First-principles data

## Zr2Ni2AlBi (I-42d)
r2SCAN results
one-dimensional r.m.s. amplitude of vibration of zirconium atoms at 298 K: 0.066 Å
one-dimensional r.m.s. amplitude of vibration of nickel atoms at 298 K: 0.070 Å
one-dimensional r.m.s. amplitude of vibration of aluminum atoms at 298 K: 0.074 Å
one-dimensional r.m.s. amplitude of vibration of bismuth atoms at 298 K: 0.065 Å

## Co$_2$MnS$_4$ (No. 227)
r2SCAN results
one-dimensional r.m.s. amplitude of vibration of cobalt atoms at 298 K: 0.066 Å
one-dimensional r.m.s. amplitude of vibration of manganese atoms at 298 K: 0.081 Å
one-dimensional r.m.s. amplitude of vibration of sulfur atoms at 298 K: 0.074 Å

## Rb$_2$Ti(IO$_3$)$_6$ (No. 148)
r2SCAN results
one-dimensional r.m.s. amplitude of vibration of rubidium atoms at 298 K: 0.134 Å
one-dimensional r.m.s. amplitude of vibration of titanium atoms at 298 K: 0.101 Å
one-dimensional r.m.s. amplitude of vibration of iodine atoms at 298 K: 0.100 Å
one-dimensional r.m.s. amplitude of vibration of oxygen atoms at 298 K: 0.132 Å

## EuAl3(BO3)4 (C2)
r2SCAN results
one-dimensional r.m.s. amplitude of vibration of europium atoms at 298 K: 0.075 Å
one-dimensional r.m.s. amplitude of vibration of aluminum atoms at 298 K: 0.061 Å
one-dimensional r.m.s. amplitude of vibration of boron atoms at 298 K: 0.064 Å
one-dimensional r.m.s. amplitude of vibration of oxygen atoms at 298 K: 0.073 Å